Calculations on the reaction MoO2Cl2 → MoO2Cl* + Cl* at a full inhibitor layer of (dimethylamino)trimethylsilane (bound by SiMe3(NMe2) → SiC5H14N* + ½ H2; 2.2 per nm²), less one molecule per cell, on bare Ru(10-10) (0.92 nm² cell) with rev-vdW-DF2//r2SCAN+rVV10 (remark: not checked against measurements; its electronic state is in doubt; r2SCAN+rVV10's magnetism here may be an artefact) yield a transition-state energy (relative to the separated reactants) of -3.72 eV and a reaction energy (from the separated reactants to the adsorbed products) of -4.15 eV. Calculations on the reaction Ru(PhEt)(Et-chd) → Ru(PhEt)* + Et-chd (Ru(PhEt)(Et-chd) = (1-ethyl-1,4-cyclohexadiene)(ethylbenzene)ruthenium) at a full inhibitor layer of (dimethylamino)trimethylsilane (bound by SiMe3(NMe2) + H* → SiC3H9* + C2H7N; 2.8 per nm²) on a-SiO2 slab with 4.1 surface OH per nm² (1.45 nm² surface unit cell, gas-phase pressure of 10 Pa) with transition-state theory on optB88-vdW//r2SCAN+rVV10 (remark: not checked against measurements; a higher saddle may lie on the way; from a constrained structure, not a true saddle; one patch of a glass that a learned potential made; the constraint may raise the top; the slab has a lower form; the true top may be higher; with estimated vibrations) yield a log10 of the reaction probability per collision (250 °C) of -35.5. Calculations on tetrakis(dimethylamido)hafnium adsorbed on a full inhibitor layer of butyltrihydroxysilane (bound by Si(nBu)(OH)3 + OH* → SiC4H11O3* + H2O; 4.2 per nm²) on a-HfO2 slab with 6.7 surface OH per nm² (1.19 nm² surface unit cell, gas-phase pressure of 10 Pa) with transition-state theory on ωB97M-V//r2SCAN+rVV10 (remark: not checked against measurements; one patch of a glass that a learned potential made; the reference layer relaxed to a lower form; with estimated vibrations) yield a log10 of the equilibrium fractional coverage by the intact molecule, ignoring reactions (250 °C) of -8.1. Calculations on bis(ethylcyclopentadienyl)ruthenium adsorbed on a full inhibitor layer of imidazole (bound by imidazole → C3H3N2* + ½ H2; 3.9 per nm²) on clean (100) surface of TiN (1.78 nm² of surface per supercell) with r2SCAN+rVV10 (remark: not checked against measurements) yield a molecular adsorption energy (negative if bound) of -0.90 eV. Calculations on tris(cyclopentadienyl)lanthanum adsorbed on a full inhibitor layer of (dimethylamino)trimethylsilane (bound by SiMe3(NMe2) → SiC5H14N* + ½ H2; 2.0 per nm²) on clean W(110) (1.48 nm² of surface per supercell) with r2SCAN+rVV10 (remark: it binds more strongly between the inhibitors) yield a shortest distance from the molecule's La to an inhibitor's C of 3.03 Å, a height of the precursor's La above the undisturbed layer's top heavy atom of 2.4 Å and a net Bader charge of the adsorbed molecule of -0.03 e.